Calculations on the neutral O vacancy (VO) (site 2 of 3) in Na$_{4}$O$_{3}$Sn (P1, No. 1) (32-site supercell) with GGA-PBEsol yield a mean outward NN displacement Δr around the defect of 0.086 Å and a maximum displacement of a host atom from its unrelaxed position of 0.206 Å. Calculations on the neutral Sb vacancy (VSb) (site 1 of 3) in AsGa$_{2}$Sb (P3m1, No. 156) (36-site supercell) with GGA-PBE yield a mean outward NN displacement Δr around the defect of -0.417 Å and a maximum displacement of a host atom from its unrelaxed position of 1.144 Å. Calculations on the neutral N vacancy (VN) in lithium zinc nitride (LiZnN) (F$\bar{4}$3m, No. 216) (48-site supercell) with GGA-PBE yield a mean outward NN displacement Δr around the defect of 0.050 Å and a maximum displacement of a host atom from its unrelaxed position of 0.115 Å. With GGA-PBE, we obtain for the neutral C vacancy (VC) in B$_{4}$C$_{2}$La (Amm2, No. 38) (28-site supercell) a mean outward NN displacement Δr around the defect of 0.028 Å and a maximum displacement of a host atom from its unrelaxed position of 0.308 Å.